{"compound": "reaction Zr(N(CH3)2)3Cp(g) + 39/8 [Al(CH3)2Cl]2(g) → ZrAl3(s) + 7/2 Al(CH3)2Cp(g) + 13/4 AlCl3(g) + 3 CH3NCH2(g) + 14 H2(g)", "method": "optB88-vdW//rev-vdW-DF2", "remark": "this method missed its lab check, putting depositions too far uphill", "electronic reaction energy [eV]": 18.82, "reaction free energy with each gas at 1 bar (200 °C) [eV]": 5.86, "reaction free energy with each gas at 1 bar (300 °C) [eV]": 3.73, "reaction free energy with each gas at 1 bar (400 °C) [eV]": 1.59}
{"compound": "reaction Mo(PhMe)2(g) + 20 CH3CH(CH3)OH(g) → Mo(s) + 20 CH3C(CH3)O(g) + 14 CH4(g)", "method": "RPBE//rev-vdW-DF2", "remark": "this method missed its lab check, putting depositions too far uphill", "electronic reaction energy [eV]": -5.43, "reaction free energy with each gas at 1 bar (200 °C) [eV]": -18.20, "reaction free energy with each gas at 1 bar (300 °C) [eV]": -20.46, "reaction free energy with each gas at 1 bar (400 °C) [eV]": -22.70}
{"compound": "reaction RuCp2(g) + 5/2 AlH(CH3)2(g) → RuAl(s) + 3/2 Al(CH3)3(g) + 7/2 CH3CCH(g)", "method": "r2SCAN+rVV10//rev-vdW-DF2", "remark": "this method missed its lab check, putting depositions too far uphill", "electronic reaction energy [eV]": 2.22, "reaction free energy with each gas at 1 bar (200 °C) [eV]": 0.83, "reaction free energy with each gas at 1 bar (300 °C) [eV]": 0.52, "reaction free energy with each gas at 1 bar (400 °C) [eV]": 0.22}
{"compound": "reaction 3/2 [Al(N(CH3)2)3]2(g) + 2 Ni(CO)4(g) → Ni2Al3(s) + 9 CH3NCH2(g) + 8 CO(g) + 9/2 H2(g)", "method": "RPBE//rev-vdW-DF2", "remark": "this method missed its lab check, putting depositions too far uphill", "electronic reaction energy [eV]": 14.10, "reaction free energy with each gas at 1 bar (200 °C) [eV]": -0.82, "reaction free energy with each gas at 1 bar (300 °C) [eV]": -3.49, "reaction free energy with each gas at 1 bar (400 °C) [eV]": -6.16}